Calculated properties

reaction of Hf(OH)3Cl with H2O to form Hf(OH)4 and HCl in the gas phase; transition-state theory with Eckart tunneling on CCSD(T)//ωB97X-D3(BJ) (remark: the same calculation in ωB97M-V missed its lab check on rates; its basis overbinds saddles with such heavy atoms, so the barrier is probably too low); log10 k at 100 °C (high-pressure limit, k in cm³ molecule⁻¹ s⁻¹) -16.8; log10 k at 200 °C (high-pressure limit, k in cm³ molecule⁻¹ s⁻¹) -16.0; log10 k at 300 °C (high-pressure limit, k in cm³ molecule⁻¹ s⁻¹) -15.5; log10 k at 400 °C (high-pressure limit, k in cm³ molecule⁻¹ s⁻¹) -15.1